Computed values

an isolated pair of neutral C and Rb atoms, lowest electronic state found, head-on collision, by centre-of-mass energy / scalar-relativistic ωB97M-V (remark: not checked against measurements) / turning-point distance for a collision energy of 1 eV: 1.813 Å / turning-point distance for a collision energy of 3 eV: 1.614 Å / turning-point distance for a collision energy of 10 eV: 1.330 Å / turning-point distance for a collision energy of 30 eV: 1.085 Å / turning-point distance for a collision energy of 100 eV: 0.832 Å / turning-point distance for a collision energy of 300 eV: 0.599 Å
an isolated pair of neutral Sb and Te atoms, lowest electronic state found, head-on collision, by centre-of-mass energy / scalar-relativistic CCSD(T) (remark: not checked against measurements) / turning-point distance for a collision energy of 1 eV: 2.064 Å / turning-point distance for a collision energy of 3 eV: 1.979 Å / turning-point distance for a collision energy of 10 eV: 1.803 Å / turning-point distance for a collision energy of 30 eV: 1.566 Å / turning-point distance for a collision energy of 100 eV: 1.266 Å / turning-point distance for a collision energy of 300 eV: 1.009 Å